DFT results

Compound & Symmetry & Case & Functional & Remark & Result & lab value \\
\hline
InCrO$_3$ & #33 & - & PW91 & - & conduction-band effective mass 0.34 mₑ & - \\
Ge$_2$SbGaTe$_5$ & #156 & under biaxial strain of +0.75% in the (0001) plane & rev-vdW-DF2 & - & strain component in the direction normal to (0001) -0.864 % & - \\
GeSn$_3$O$_8$ & #12 & - & HSE06@PBE & - & calculated minimum direct band gap 2.741 eV & - \\
Cr$_2$MoO$_9$ & #65 & - & DFT-r2SCAN & doubtful & average DOS within approximately ±0.4 eV of the Fermi level 0.307 states/eV per atom & - \\
SrZrPt$_2$Bi$_2$ & #160 & under biaxial strain of +2.25% in the (0001) plane & DFT-PBE & - & atomic volume 27.3 Å³/atom & - \\
Na2TaBiO6 & P4/mmm & -2% uniaxial strain along [100] & DFT-PBEsol & - & atomic volume 13.3 Å³/atom & - \\
Al2GeSiO7 & Cm & - & HSE06@PBE & - & calculated minimum direct band gap 5.312 eV & - \\
MoO3 & - & sheet, -0.5% uniaxial strain in its plane, at right angles to a shortest lattice vector & DFT-PBE & - & ΔE vs. the undeformed cell 0.183 meV/atom; in-plane uniaxial stress (+ tensile, − compressive) -0.448 N/m & - \\
2H-lead iodide & #164 & under biaxial strain of -3.6% in the (0001) plane & HSE06@PBE & - & calculated minimum direct band gap 2.840 eV & unstrained PbI2 (hexagonal, P-3m1): band gap = 2.3 eV (300 K, direct) \\
HfPtCl$_6$ & #149 & at 3 gigapascals & PBE+D3(BJ) & - & lattice parameter along the a axis 5.932 angstrom; unit-cell parameter c 5.540 angstrom; ρ 5.766 g/cm3; average nearest-neighbor distance 2.454 angstrom; ⟨d⟩ from the Pt site to its 6 NNs 2.505 angstrom & - \\
NaFeO2 & R-3m & spins alternating (10-11) planes & rev-vdW-DF2 & doubtful: it includes the strain energy of another functional's geometry & energy relative to the ferromagnetically initialized state 29.69 meV per Fe atom & - \\
Cs$_2$AuInI$_6$ & #123 & - & MACE-MPA-0 (machine-learned potential) & - & bulk modulus 18 GPa & - \\
BP & P-6m2 & - & DFT-PBEsol & - & average DOS within approximately ±0.2 eV of the Fermi level 0.298 states/eV per atom; mean Fermi speed 15.19 10⁵ m/s; ΔE relative to the WZ phase 1213 meV/atom & - \\
InAuSe & #67 & - & PBE+D3(BJ) & doubtful: it relaxed to a cell whose proportions differ from the given one's by over 8% & atomic volume 32.2 Å³/atom & - \\
lead(II) oxide & - & freestanding sheet, uniaxial ΔL/L$_0$ = +2.4% along the in-plane direction orthogonal to a shortest lattice vector & GLLB-SC & - & conduction-band effective mass 0.45 mₑ & - \\
ZrCoGe$_2$Si$_2$ & #5 & - & DFT-PBEsol & - & average DOS within approximately ±0.2 eV of the Fermi level 0.597 states/eV per atom & - \\
Ti$_3$VC$_2$N$_2$ & #166 & +1.6% uniaxial strain parallel to [0001] & DFT-PBE & - & atomic volume 9.7 Å³/atom & - \\
zinc indate & - & freestanding sheet & HSE06+D3(BJ) & doubtful: this k-mesh is coarse for a metal & WF 6.84 eV & - \\
Pb$_2$HgTe$_3$ & #71 & - & PET-OMat-S (machine-learned potential) & without LO-TO splitting & highest optical phonon frequency at Γ 100 cm-1 & - \\
MgTl2C2 & P-3m1 & - & revPBE & - & atomic volume 18.4 Å³/atom & - \\
TaNbAsN & #7 & - & PET-OMat-S (machine-learned potential) & - & atomic volume 16.5 Å³/atom & - \\
SrBi2Ta2O9 & I4/mmm & -3% biaxial strain in the (001) plane & DFT-PBEsol & - & reciprocal of the direction-averaged inverse hole effective mass 1.631 mₑ; mean in-plane stress σ$_∥$ (positive = tensile) -11.30 GPa & - \\
K$_4$LiGaF$_8$ & #12 & - & PBE+D4 & - & atomic volume 15.6 Å³/atom & - \\
B1 barium sulfide & - & - & GW (G₀W₀@PBE) & - & calculated minimum direct band gap 3.530 eV & smallest direct gap = 3.94 eV (NaCl structure, 2 K, at X) \\